DFT results

formula	symmetry	functional	remark	magnetic moment [μB/atom]
orthorhombic Hf2ZnO5	Cmcm	r2SCAN meta-GGA	-	0.00
Ba2CrNb4O9	Pmmm	r2SCAN meta-GGA	-	0.00
TaMn2SiC2	P63/mmc	r2SCAN meta-GGA	the magnetic order is undecided	0.00
orthorhombic SnZrSiO6	Pmna	r2SCAN+rVV10	-	0.00
tetragonal ordered Cs2Te0.25Se0.75	I4/mmm	r2SCAN meta-GGA	-	0.00
triclinic Ni2FeRe	P-1	r2SCAN meta-GGA	the magnetic order is undecided	0.91
cubic Ti2MgTe4	Fd-3m	r2SCAN+rVV10	-	0.29
Mn3Co2Ge5	P21/m	r2SCAN meta-GGA	-	1.18
Mn3ClF5	Cmmm	r2SCAN+U	-	0.00
trigonal VAlO4	P3_121	HSE06 hybrid DFT	-	0.00
NaPb3PmO5	Pmma	r2SCAN meta-GGA	4f moments left out	0.00
orthorhombic Al2SeO6	P2_12_12	HSE06 hybrid DFT	-	0.00
trigonal ZnBaAs2O5	P3_221	r2SCAN meta-GGA	-	0.00
MnAs2Te4	R-3m	r2SCAN+rVV10	-	0.00
monoclinic Ca2SiO4	Pc	r2SCAN meta-GGA	-	0.00
tetragonal Sn5ZnSr	I4/mmm	r2SCAN meta-GGA	-	0.00
monoclinic SnMoBa2As4	P2_1	r2SCAN meta-GGA	the magnetic order is undecided	0.22
NiS2	P-3m1	r2SCAN+rVV10	-	0.00
triclinic Ti6K5Te12	P1	r2SCAN+rVV10	the magnetic order is undecided	0.22
triclinic Al2KSbO6	P1	r2SCAN meta-GGA	-	0.00
orthorhombic Al8Fe2Cr2Nd	Fmmm	r2SCAN meta-GGA	4f moments left out	0.32
orthorhombic InLaO3	-	HSE06 hybrid DFT	-	0.00
cubic Pd4H3	Pm-3m	DFT-LDA	-	0.00
Hf2Ga2N	P4/nmm	r2SCAN meta-GGA	-	0.00